{"compound": "Zr", "space_group": "P6_3/mmc, No. 194", "system": "diffusion of interstitial carbon", "method": "PBEsol on rescaled r2SCAN geometries", "remark": "the same calculation in r2SCAN missed its lab check on diffusivities", "migration barrier for 3D diffusion without ZPE correction [eV]": 2.23, "migration energy Em for three-dimensional diffusion including r2SCAN ZPE [eV]": 2.20}
{"compound": "TiSi2", "space_group": "Cmcm, No. 63", "system": "diffusion of interstitial boron, on the way B takes a site of Si and pushes that atom out", "method": "r2SCAN+rVV10 on rescaled r2SCAN geometries", "remark": "not checked against measurements; one hop wasn't confirmed by a DFT saddle, so a barrier may be higher; reaching this path from the most stable site may cost more", "migration barrier for 3D diffusion without ZPE correction [eV]": 1.71, "migration energy Em for three-dimensional diffusion including r2SCAN ZPE [eV]": 1.65}
{"compound": "Au", "space_group": "Fm-3m, No. 225", "system": "diffusion of interstitial chlorine", "method": "PBEsol on rescaled r2SCAN geometries", "remark": "not checked against measurements; the small cell strains the interstitial, raising its energy; the small cell strains the saddle, raising its energy; the barrier differs much at the rougher settings that chose the path", "migration barrier for 3D diffusion without ZPE correction [eV]": 0.46, "migration energy Em for three-dimensional diffusion including r2SCAN ZPE [eV]": 0.44}
{"compound": "V", "space_group": "Im-3m, No. 229", "system": "diffusion of interstitial fluorine", "method": "RPBE on rescaled r2SCAN geometries", "remark": "not checked against measurements; run without spin, though r2SCAN would give the crystal moments", "migration barrier for 3D diffusion without ZPE correction [eV]": 0.54, "migration energy Em for three-dimensional diffusion including r2SCAN ZPE [eV]": 0.53}